Simulation summary

Task: estimate the CAM-B3LYP result for Cd3ZnS2Te2 in Pmm2.
Answer: calculated largest gap near EF 3.797 eV and calculated HOMO-LUMO energy gap ΔEHL 3.797 eV